First-principles data

formula, symmetry, system, theory, energy of formation for net charge +2 with the electron chemical potential at the VBM [eV], energy of formation for net charge +1 with the electron chemical potential at the VBM [eV], energy of formation for net charge 0 with the electron chemical potential at the VBM [eV], energy of formation for net charge -1 with the electron chemical potential at the VBM [eV], energy of formation for net charge -2 with the electron chemical potential at the VBM [eV], energy of formation for net charge -3 with the electron chemical potential at the VBM [eV]
Y3AlO6, Cmc21, "O vacancy, site 8b at 0.16 0.02 0.27, in the growth that favours it most", r2SCAN with HSE06 band edges, -6.25, -2.89, 1.47, 7.00, 12.84, 18.93